Calculated properties

freestanding (101)-oriented tetragonal ZrO2 (P42/nmc) thin film with a thickness of 6 cation layers, clean slab co-doped (1 La_Zr, 1 F_O) per 45 Å² cell, dopants in the outermost cation layer, indexed on a 3.6 × 3.6 × 5.2 Å cell | r²SCAN+rVV10 (remark: this method missed its lab check) | segregation energy, E(La at site) − E(La at slab centre) -2.027 eV per La